Calculated properties

| compound | space group | functional | net moment [μB/atom] |
|---|---|---|---|
| RbBe3H7 | P3m1 | r2SCAN+rVV10 | 0.00 |
| Na3Mg2PCl4 | R-3m | r2SCAN+rVV10 | 0.00 |